Within r2SCAN+rVV10, a ferroelectric Pca2_1 Hf₀.₅Zr₀.₅O₂(001) film sandwiched between W(110) electrodes under short-circuit conditions (N = 8 cation planes, ordered solid solution, bcc W coherently strained to the film, abrupt single-domain slab, polarization measured from cubic Fm-3m fluorite, P along bottom→top, one H atom inserted between cation planes 1 and 2 from the bottom, one H per 79 Å² in-plane, neutral cell, planes indexed from the interface the polarization points away from) (remark: not checked against measurements) is found to have a mean net Bader charge on the cations of cation layer 1 of 2.42 e, a mean net Bader charge on the cations of cation layer 2 of 2.66 e, a mean net Bader charge on the cations of cation layer 3 of 2.67 e, a mean net Bader charge on the cations of cation layer 4 of 2.67 e, a mean net Bader charge on the cations of cation layer 5 of 2.67 e and a mean net Bader charge on the cations of cation layer 6 of 2.67 e.

Within r2SCAN meta-GGA, an O atom (bonded to 1 In, 1 Ga and 1 Zn; 3.93 Å from the defect) at an O vacancy holding one H (charge -1; as H on metal; the missing O was bonded to 3 In and 1 Zn; nearest metals In at 2.1 Å, In at 2.1 Å, In at 2.4 Å, Zn at 2.4 Å and Zn at 3.0 Å) in amorphous InGaZnO4 (remark: not checked against measurements; a learned potential made the glass; it may ionize in a larger cell; metals trap two of the electrons, and in HSE06 such forms are almost never as stable as charge +1; without the cell's charged background, about 0.2 eV higher per unit of positive charge; with the core hole its sign may differ) is found to have a ΔEB(O 1s, initial state) with respect to the pristine-film O average of 0.22 eV and an initial-state oxygen 1s core-electron binding energy minus that of the same atom without the defect of 0.01 eV.

Within r2SCAN meta-GGA, the 96 O atoms in amorphous phase of In-Ga-Zn-O with 5:1:3 cation stoichiometry (quenched structure 6, no defects) (remark: not checked against measurements; a learned potential made the glass) is found to have a mean initial-state O 1s core-level shift (CLS) of the 20 sites with 3 In and 1 Zn nearest neighbours, relative to the mean binding energy of all O sites of 0.11 eV, an O 1s XPS binding energy shift from the all-O average (initial-state approximation, mean of the 8 sites coordinated to 4 In) of 0.11 eV, a mean initial-state O 1s core-level shift (CLS) of the 3 sites with 4 In and 1 Zn nearest neighbours, relative to the mean binding energy of all O sites of 0.05 eV, a mean initial-state O 1s core-level shift (CLS) of the 3 sites with 1 In and 2 Ga nearest neighbours, relative to the mean binding energy of all O sites of -0.07 eV, an initial-state O 1s core-level shift (CLS) averaged over the 4 sites bonded to 1 In, 1 Ga and 1 Zn and referenced to the mean binding energy of all O sites of -0.13 eV and an initial-state O 1s core-level shift (CLS) averaged over the 5 sites bonded to 1 In, 1 Ga and 2 Zn and referenced to the mean binding energy of all O sites of 0.12 eV.

The band of the bend of OH bonded to two Al (one mode per cell) at the reacting site before the step O-MoCl4* + H2O → O-MoCl3(OH)* + HCl (earlier: MoCl5 binds at O-H and loses Cl as HCl) on hydroxylated α-Al₂O₃(0001) with a bridging OH density of 15.3 nm⁻² (1.4 nm² per periodic cell) was studied in rev-vdW-DF2 (remark: not checked against measurements), where its infrared intensity I⊥ (per cell, field perpendicular to the surface plane) equals 7.1 km/mol.